At the rev-vdW-DF2 level, a bilayer of MoSiGeN4 (N-Si-N-Mo-N-Ge-N from the bottom) sliding from AbBcBbA BcCaCcB to AbBcBbA CaAbAaC stacking (sites lettered from the bottom, anions in capitals) (remark: not checked against measurements; this method probably binds layers somewhat too strongly) shows an interlayer binding energy (in AbBcBbA CaAbAaC stacking) of 22.22 meV/Å², a sliding barrier (out of AbBcBbA CaAbAaC stacking) of 15.52 meV per unit cell, a sliding barrier per area (out of AbBcBbA CaAbAaC stacking) of 2.052 meV/Å² and a sliding barrier (out of AbBcBbA BcCaCcB stacking) of 9.98 meV per unit cell.
According to optB86b-vdW, a 3-layer GaS slab with the stacking sequence AbbA BccB CaaC (stacking order: bottom → top, anions: uppercase) (remark: not checked against measurements; this method probably binds layers somewhat too strongly) has a binding energy per interface between layers of 19.22 meV/Å².